According to r²SCAN+D3(BJ), orthorhombic YSc2Ga2N5 (space group Imm2) (+0.8% uniaxial strain along [001]) has an atomic volume of 11.3 Å³/atom.

At the SevenNet-l3i5 (machine-learned potential) level, tetragonal LaInSb (space group I41md) (at 1 GPa) shows an atomic volume of 31.0 Å³/atom.

At the r2SCAN level, rhombohedral ordered CdSe0.5Te0.5 (space group R-3m) (remark: doubtful: it includes the strain energy of another functional's geometry) shows a formation energy of -0.49 eV atom⁻¹.

At the PBE0@PBE level, orthorhombic Rb2Pd3Se4 (space group Fddd) (+2% uniaxial strain along [010]) shows a calculated band-gap energy of 2.54 eV.